vanadium monoxide (P4₂/mmc, no. 131) / r2SCAN+U / enthalpy of formation -1.77 eV atom⁻¹; vs measured: VO (Fm-3m): formation enthalpy -432 kJ/mol (298 K)
B₁₇C₅ (C2, no. 5) / r2SCAN / enthalpy of formation -0.10 eV atom⁻¹